Computed values

formula, case, functional, remark, "kinetic energy left in the outward centre-of-mass motion of HfClO(OH) once free of the surface, estimated for a recoil of 19.41 eV [eV]", "kinetic energy left in the outward centre-of-mass motion of HfClO(OH) once free of the surface, estimated for a recoil of 22.05 eV [eV]", "kinetic energy left in the outward centre-of-mass motion of HfClO(OH) once free of the surface, estimated for a recoil of 28.47 eV [eV]"
"hydroxylated monoclinic HfO2(001), with 7.6 bridging OH per nm², then modified (OH replaced by Cl: 0.9 per nm²)", "recoil ejection of HfCl from the surface, collective kick of the HfCl unit (shared ligands in) along the surface normal, outward, 5 Hf–O and 1 Cl–Hf bonds to the surface, Hf at −1.80 Å relative to the highest atom, 1.06 nm² cell, 0 K", r2SCAN molecular dynamics, not checked against measurements, 3.81, 6.83, 13.19